First-principles data

[GGA-PBEsol] CdPbSe2 (space group Pmc21): average electron effective mass = 0.45 m0